- As7 P5 Ru3 (P1), uniaxial [010] strain of +3%: PBEsol (remark: without LO-TO splitting) ω_max(Γ) 418 cm⁻¹